Within PET-OMat-S (machine-learned potential), orthorhombic VPd$_5$ (Cmmm, no. 65) is found to have a cell volume per atom of 14.9 Å³ per atom.
Within DFT (r2SCAN), rhombohedral MgTiCl$_6$ (R-3, no. 148) is found to have an enthalpy of formation of -1.87 eV/atom.
tetragonal HgCdTe$_2$ (P-4m2, no. 115) was studied in MACE-MPA-0 (machine-learned potential), where its B$_0$ equals 35 GPa.
tetragonal MgCdRh$_8$Zn$_4$Si$_2$ (I4/mmm, no. 139) was studied in DFT (PBEsol), where its electronic DOS in a window of about ±0.4 eV centered on the Fermi energy equals 0.344 states/eV per atom.
Ruddlesden–Popper Sr$_3$Ti$_2$O$_7$ (ε$_{biax}$ = -4.5% in the (110) plane, all other strains zero) was studied in EV93, where its calculated lowest direct band-gap energy E$_{dir}$ equals 2.370 eV.
monoclinic ZrNb$_4$ (C2/m, no. 12) was studied in hybrid DFT (HSE06), where its electronic DOS in a window of about ±0.2 eV centered on the Fermi energy equals 1.203 states/eV per atom.
Within r²SCAN+rVV10, TlNbOBr4 (C2) (+1.6% biaxial strain in the (010) plane) is found to have a calculated lowest direct band-gap energy E$_{dir}$ of 1.629 eV.
rhombohedral Ga$_4$AlN$_2$As$_3$ (R3m, no. 160) was studied in DFT (r2SCAN), where its cell volume per atom equals 17.7 Å³ per atom.
rhombohedral CaIn$_2$SnO$_6$ (R-3, no. 148) was studied in DFT (r2SCAN), where its calculated lowest direct band-gap energy E$_{dir}$ equals 2.913 eV.
Within MACE-MPA-0 (machine-learned potential), Ge8 Ir6 Mo1 W1 (R3, #146) is found to have a B$_0$ of 65 GPa.
tetragonal PtIn$_3$ (I4/mmm, no. 139) was studied in r²SCAN+SOC, where its cell volume per atom equals 20.8 Å³ per atom.
monoclinic C$_{16}$H$_6$S$_6$ (C2/c, no. 15) (under an applied pressure of 0.5 GPa) was studied in rVV10, where its calculated lowest direct band-gap energy E$_{dir}$ equals 1.595 eV.